Calculated properties

We ran PBEsol ΔSCF on r²SCAN+rVV10 geometries on a Sn atom (in C4H12N2Sn, which has no bond to the surface; bonded to 2 N) of reacted Sn(NMe2)4 (split into C4H12N2Sn (with no bond to the surface), C2H6N (on Si) and C3H9N (with CH3 from the slab, with no bond to the surface)) on α-cristobalite SiO₂(101) surface with 2.4 OSi(CH3)3 and 2.4 OH groups per nm² (adsorbed at a surface density of 0.61 × 10¹⁴ per cm²) (remark: not checked against measurements; one of several forms of this termination; other products may be lower) and found that its core-level Sn 3d5/2 binding-energy shift (relative to Sn bonded to 4 N in gaseous Sn(NMe2)4) is -1.51 eV.
When a Sn atom (in C8H25N4Sn; bonded to 4 N, and to O of the surface) of reacted Sn(NMe2)4 (turned into C8H25N4Sn (with H from the slab, on Ga and O)) on InGaZnO₄ (amorphous, 6.9 surface OH per nm²) (adsorbed at a surface density of 0.86 × 10¹⁴ per cm²) is calculated with PBEsol ΔSCF on r²SCAN+rVV10 geometries (remark: not checked against measurements; one small patch, and a learned potential made the glass; the surface is metastable, as it has a lower form; other products may be lower), the core-level Sn 3d5/2 binding-energy shift (relative to Sn bonded to 4 N in gaseous Sn(NMe2)4) is 0.30 eV.
We ran PBEsol ΔSCF on r²SCAN+rVV10 geometries on a Sn atom (in Cl3Sn; bonded to 3 Cl, and to Ir of the surface) of reacted SnCl4 (split into Cl3Sn (on Ir) and Cl (on Ir)) on Ir(111) (clean surface) (adsorbed at a surface density of 0.98 × 10¹⁴ per cm²) (remark: not checked against measurements; other products may be lower) and found that its Sn 3d5/2 CLS relative to Sn coordinated to 4 Cl in an isolated SnCl₄ molecule, with the pre-adsorption surface work function added is -3.72 eV.
We ran r²SCAN ΔSCF on r²SCAN+rVV10 geometries on a Sn atom (bonded to 3 Cl, and to Ru of the surface) of intact adsorbed SnCl4 on pristine RuAl(110) (adsorbed at a surface density of 1.00 × 10¹⁴ per cm²) (remark: not checked against measurements; partly dissociated, with a bond stretched by over 18%; at best metastable, as a reacted form is lower) and found that its Sn 3d5/2 CLS relative to Sn coordinated to 4 Cl in an isolated SnCl₄ molecule, with the pre-adsorption surface work function added is -4.37 eV, its Sn 3d5/2 BE shift due to initial-state effects, relative to Sn with bonds to 4 Cl in SnCl₄ vapor, with the adsorbate-free surface's WF added is -1.57 eV and its screening contribution to the Sn 3d5/2 binding energy shift with respect to Sn bound to 4 Cl in gaseous SnCl₄, with the work function of the adsorbate-free surface added is -2.80 eV.
We ran HSE06 ΔSCF on r²SCAN+rVV10 geometries on a Sn atom (in C6H18N3Sn; bonded to 3 N, and to Ge of the surface) of reacted Sn(NMe2)4 (split into C6H18N3Sn (on Ge) and C2H6N (on Si)) on Si0.5Ge0.5(100)-(2×1), with one H on each dimer atom (coverage 0.82 per nm²) (remark: not checked against measurements; one random arrangement of the alloy; other products may be lower) and found that its core-level Sn 3d5/2 binding-energy shift (relative to Sn bonded to 4 N in gaseous Sn(NMe2)4) is -1.19 eV.
When a Sn atom (bonded to 4 N, and to O of the surface) of intact adsorbed Sn(NMe2)4 on HfO₂ (amorphous, 6.7 surface OH per nm²) (adsorbed at a surface density of 0.84 × 10¹⁴ per cm²) is calculated with HSE06 ΔSCF on r²SCAN+rVV10 geometries (remark: not checked against measurements; one small patch, and a learned potential made the glass; at best metastable, as a reacted form is lower; a bond of the surface opens), the core-level Sn 3d5/2 binding-energy shift (relative to Sn bonded to 4 N in gaseous Sn(NMe2)4) is -0.35 eV.
We ran PBEsol ΔSCF on r²SCAN+rVV10 geometries on a Sn atom (bonded to 2 N) of gaseous bis(bis(trimethylsilyl)amido)tin (Sn(hmds)2) (isolated molecule) and found that its core-level Sn 3d5/2 binding-energy shift (relative to Sn bonded to 4 C in gaseous SnMe4) is 0.41 eV.
When a Sn atom (in Br2Sn; bonded to 2 Br, and to 3 Cu of the surface) of reacted SnBr4 (split into Br2Sn (on Cu) and 2 × Br (on Cu)) on Cu(111) (clean surface) (adsorbed at a surface density of 1.14 × 10¹⁴ per cm²) is calculated with PBEsol ΔSCF on r²SCAN+rVV10 geometries (remark: not checked against measurements; other products may be lower), the Sn 3d5/2 CLS relative to Sn coordinated to 4 Br in an isolated SnBr₄ molecule, with the pre-adsorption surface work function added is -3.65 eV.
We ran PBEsol ΔSCF on r²SCAN+rVV10 geometries on a Sn atom (bonded to 4 O) of gaseous bis(acetylacetonato)tin (Sn(acac)2) (isolated-molecule calculation) and found that its core-level Sn 3d5/2 binding-energy shift (relative to Sn bonded to 4 C in gaseous SnMe4) is 0.59 eV.
When a surface Sn atom (bonded to F and 5 O; 1.9 Å below the surface's top heavy atom; one of 6 alike) of fluorinated rutile SnO₂(110) surface (4.7 terminal F/nm², 4.7 bridging F/nm²) is calculated with HSE06 ΔSCF on r²SCAN+rVV10 geometries (remark: its lab check passed, but had no case like this), the Sn 3d5/2 CLS relative to the substrate component is -0.10 eV.
When a Sn atom (bonded to 4 F, and to 2 O of the surface) of intact adsorbed SnF4 on hydroxylated α-Al2O3(0001), with 15.3 bridging OH per nm² (coverage 0.73 per nm²) is calculated with HSE06 ΔSCF on r²SCAN+rVV10 geometries (remark: not checked against measurements; at best metastable, as a reacted form is lower; a bond of the surface opens), the Sn 3d5/2 chemical shift referenced to the tin atom bonded to 4 F in the free SnF₄ molecule is -4.95 eV.
When a Sn atom (in C2H6NSn; bonded to N, and to Si of the surface) of reacted Sn(NMe2)4 (split into C2H6NSn (on Si and Ti), 2 × C2H6N (on Ti) and C2H6N (on Si)) on pristine C54 TiSi₂(001) (adsorbed at a surface density of 0.64 × 10¹⁴ per cm²) is calculated with RPBE ΔSCF on r²SCAN+rVV10 geometries (remark: not checked against measurements; the thin slab distorts; the surface is metastable, as it has a lower form; other products may be lower), the core-level Sn 3d5/2 binding-energy shift (relative to Sn bonded to 4 N in gaseous Sn(NMe2)4, after adding the adsorbate-free surface's work function) is -2.24 eV.